GLLB-SC predicts that Tl3SbS3 (R3m, no. 160) has a calculated offset of the lowest direct bandgap above the fundamental bandgap with the GLLB-SC functional of 0.03 eV.
GLLB-SC gives ZnHfO3 (R-3c, no. 167) a calculated offset of the lowest direct bandgap above the fundamental bandgap with the GLLB-SC functional of 0.02 eV.
GLLB-SC gives Cu2CdSiSe2S2 (C2, no. 5) a calculated offset of the lowest direct bandgap above the fundamental bandgap with the GLLB-SC functional of 0.00 eV.
GLLB-SC predicts that Cu2MoSe4 (I-42m) has a calculated offset of the lowest direct bandgap above the fundamental bandgap with the GLLB-SC functional of 0.28 eV.
GLLB-SC predicts that BaNi4O8 (R-3m, no. 166) has a calculated offset of the lowest direct bandgap above the fundamental bandgap with the GLLB-SC functional of 0.00 eV.
GLLB-SC gives KAuO2 (Pmmm, no. 47) a calculated offset of the lowest direct bandgap above the fundamental bandgap with the GLLB-SC functional of 0.34 eV.